low-pressure Mg$_3$BN$_3$, Se replacing N (5-fold site), substituted fraction x = 1/24 | LDA (remark: doubtful: it includes the strain energy of another functional's geometry) | energy of substitution: 2.09 eV
Cs2SnCl2I2 in I4/mmm | SevenNet-l3i5 (machine-learned potential) (remark: without LO-TO splitting) | highest Γ-point phonon frequency: 96 cm^-1
trigonal Ta$_3$NbSe$_8$ in P-3m1 | r2SCAN+D3(BJ) | density: 7.958 g/cc | ⟨d$_{NN}$⟩: 2.590 angstrom | a-axis length: 6.970 angstrom | unit-cell parameter c: 6.287 angstrom | mean bond length at the Ta site for 6-fold coordination: 2.589 angstrom | mean bond length at the Nb site for 6-fold coordination: 2.602 angstrom
rhombohedral CoPd$_3$ in R-3m, (11-20) facet, 5.4 Å thick film | PBEsol | total magnetic moment per atom: 0.76 μB per atom